2H-tungsten(IV) selenide, substitutional lanthanum on the tungsten site; r2SCAN+rVV10 (remark: the spin is unsure); La local moment for q = -2 (PAW sphere): 0.04 μ_B
Σ83 (735)[11-2] symmetric tilt grain boundary in fcc Al; DFT (r2SCAN); minimum Al–Al separation: 2.56 Å
neutral Pd atom interacting with a neutral Ba atom in vacuum, lowest electronic state found, the interaction energy over the bare nuclei's repulsion; scalar-relativistic r2SCAN (remark: not checked against measurements); screening function Φ(R = 0.35 Å): 0.0881; screening function Φ(R = 0.4 Å): 0.0700; screening function Φ(R = 0.45 Å): 0.0569; screening function Φ(R = 0.5 Å): 0.0467; screening function Φ(R = 0.6 Å): 0.0314; screening function Φ(R = 0.7 Å): 0.0213
pristine Mo(110), C atom (bonded to 2 H and 2 C; 3.4 Å above the adsorbate-free surface's top heavy atom; one of 3 alike) of intact adsorbed HexSH, coverage 0.89 per nm²; r2SCAN+rVV10 (remark: at best metastable, as a reacted form is lower); min. C-H bond distance: 1.10 Å; length of the longest carbon–hydrogen bond: 1.11 Å; C–C bond length: 1.52 Å
low-density amorphous InGaZnO₄ (5.24 g/cm³), Ga atom (neighbours O at 1.80, 1.82, 1.91 and 1.92 Å; nearest metal In at 3.10 Å; 4.67 Å from the defect) at an O vacancy (charge +1; the missing O was bonded to 1 In, 1 Ga and 2 Zn; nearest metals In at 1.9 Å, Zn at 2.3 Å, Zn at 2.4 Å, Ga at 2.7 Å and Zn at 3.6 Å); HSE06 on r2SCAN geometries (remark: not checked against measurements; a learned potential made the glass; this method's Ga and In couplings were 30 to 70% too small in two measured radicals; the isotropic part lacks core polarization; this form is never the stable one in HSE06); A_iso(⁶⁹Ga): 85.6 MHz; principal value of A(⁶⁹Ga) with the smallest magnitude: 82.3 MHz; intermediate-magnitude principal component of the gallium-69 hyperfine interaction: 82.7 MHz; largest-magnitude ⁶⁹Ga A-tensor principal component: 91.9 MHz
methyl-terminated OSG (SiCOH) with Me/Si ≈ 0.67 (Si₂₇C₁₈O₄₅H₅₄ cell), one Cl2 molecule, at one cell's bottleneck, centred 1.96 Å from the nearest atom of the undisturbed glass, closest contact Cl to H 2.62 Å; r2SCAN+rVV10 (remark: the glass is a bond-switching model; for the intact gas, which may also react with the glass; a lower path may be missing); site-to-site jump distance across the barrier: 4.8 Å; maximum host-atom displacement between the endpoints of the migration step: 2.2 Å; single-hop migration barrier from the shallower site (coarser settings): 0.05 eV; single-hop migration barrier from the deeper site (coarser settings): 0.63 eV
MoN(0001)/w-Ga₀.₆₇Sc₀.₃₃N(0001)/MoN(0001) junction in short circuit with N termination of both electrodes, 8 cation planes thick, ordered alloy with zigzag chains of the rarer cation, NiAs-type MoN strained to fit the film, abrupt single-domain model; PBEsol with a finer k-mesh on r2SCAN+rVV10 geometries (remark: the same calculation in r2SCAN+rVV10 missed its lab check; an electrode reconstructed; includes any change in the interface's bonding); switching-induced shift of the electron injection barrier (P away from minus toward the electrode): 0.21 eV
amorphous SiO₂ with 4.1 OH per 100 Å² of surface, (cyclopentadienyl)tris(dimethylamido)hafnium adsorbed on a full inhibitor layer of butylphosphonic acid (bound by BuPO3H2 + OH* → PC4H10O3* + H2O; 3.4 per nm²), less one molecule per cell,, 1.45 nm² cell; rev-vdW-DF2//r2SCAN+rVV10 (remark: not checked against measurements; one patch of a glass that a learned potential made; the slab has a lower form); molecular adsorption energy, E(surface + molecule) − E(surface) − E(molecule): -0.95 eV
4H-carborundum, interstitial cobalt atom, 4H polytype, charge +1, spin 1, about C3v symmetry, nucleus: Si with 4 C at 1.86 to 1.93 Å and 1 Co at 2.52 Å, 2.52 Å from the atom with the most spin, mean of 3 alike; hybrid DFT (HSE06); net spin within the atom's Voronoi cell: 0.002 electrons; atomic s spin population ρ_s (PAW sphere): 0.002 electrons; net p-electron spin within the atom's projector augmented-wave sphere: 0.003 electrons
Ta(NtBu)(NEt2)3 adsorbed on hydroxylated monoclinic HfO2(-111), with 2.3 terminal OH and 2.3 bridging OH per nm², coverage 0.57 per nm², intact; r2SCAN+rVV10 (remark: at best metastable, as a reacted form is lower in r2SCAN+rVV10); net Bader charge of the adsorbate: 0.03 e; vacuum level shift upon adsorption: -0.38 eV
monoclinic (P21/c) Hf0.5Zr0.5O2 with Ca on 3.12% of the cation sites and compensating vacancies on 1.56% of the O sites, clamped to the polar phase's (111) plane at -1% biaxial strain, in its own lowest orientation, one quasi-random Zr16Hf15CaO63 cell; DFT-PBEsol (remark: not checked against measurements; the monoclinic phase is strongly distorted); computed bandgap energy (counting any defect levels): 3.85 eV
pristine Ta(110), surface Ta atom (bonded to 10 Ta; level with the surface's top heavy atom; one of 16 alike); PBEsol ΔSCF on r2SCAN+rVV10 geometries; E_B(Ta 4f7/2) (E_F = 0, calibrated to one experimental line): 21.91 eV; E_B(Ta 4f7/2) − E_B(substrate Ta 4f7/2): 0.34 eV